Computed values

crystal & space group & functional & result \\
\hline
Mg8PtGe2 & C2/m & DFT-r2SCAN & unscreened Drude plasma energy 3.42 eV; minimum Drude plasma frequency over polarization directions 2.97 eV; first (lowest) plasmon energy 13.16 eV; total solar absorptance of an opaque surface 39 %; luminous transmittance of a 10 nm thick film 14 %; width of the hyperbolic region 0.00 eV \\
Zr5CoRu4 & P4/mmm & DFT-r2SCAN & unscreened Drude plasma energy 4.13 eV; minimum Drude plasma frequency over polarization directions 3.52 eV; first (lowest) plasmon energy 12.68 eV; total solar absorptance of an opaque surface 45 %; luminous transmittance of a 10 nm thick film 22 %; width of the hyperbolic region 0.00 eV \\
CaMgIr4 & F-43m & DFT-r2SCAN & unscreened Drude plasma energy 3.99 eV; plasmonic FOM (−Re ε/Im ε) at 633 nm 0.38; total solar absorptance of an opaque surface 32 %; luminous transmittance of a 10 nm thick film 12 %; mean imaginary dielectric constant ε₂ due to interband transitions at wavelengths of 800 to 2500 nm 49 \\
Nd2MgCu2 & P4/mbm & DFT-r2SCAN & unscreened Drude plasma energy 3.34 eV; first (lowest) plasmon energy 11.90 eV; plasmonic FOM (−Re ε/Im ε) at 633 nm 0.42; total solar absorptance of an opaque surface 37 %; luminous transmittance of a 10 nm thick film 36 %; width of the hyperbolic region 0.00 eV \\